According to r2SCAN meta-GGA, I trapped at a vacancy of Si in NiSi (nickel monosilicide) [Pnma, #62] (I coordinated by 6 Ni and 3 Si) (remark: not checked against measurements; the lowest interstitial has a host atom off its site, which may take a high barrier to reach; the small cell strains the interstitial, raising its energy) has a ZPE-uncorrected E_bind(I_i–vacancy) with attraction taken as positive of 4.40 eV and an interstitial I–vacancy binding energy including zero-point energy (positive = attractive) of 4.40 eV.

At the PBEsol on rescaled r²SCAN geometries level, I trapped at a vacancy of Rh in RhSi (rhodium silicide) [Pnma, #62] (I with 5 Rh and 5 Si neighbors, one Si leaving its site to form the antisite Si_Rh) (remark: not checked against measurements; the lowest interstitial has a host atom off its site, which may take a high barrier to reach; the small cell strains the interstitial, raising its energy) shows a ZPE-uncorrected E_bind(I_i–vacancy) with attraction taken as positive of 2.96 eV and a trapping energy of interstitial iodine at the vacancy (positive if trapping is favourable, including r2SCAN zero-point energy) of 2.96 eV.

At the RPBE on rescaled r²SCAN geometries level, I trapped at a vacancy of Ti in TiC (titanium carbide) [Fm-3m, #225] (I coordinated by 6 C) (remark: not checked against measurements; the small cell strains the interstitial, raising its energy; the lone vacancy reconstructs, with host C displaced off the lattice sites) shows a ZPE-uncorrected E_bind(I_i–vacancy) with attraction taken as positive of 4.84 eV and a trapping energy of interstitial iodine at the vacancy (positive if trapping is favourable, including r2SCAN zero-point energy) of 4.86 eV.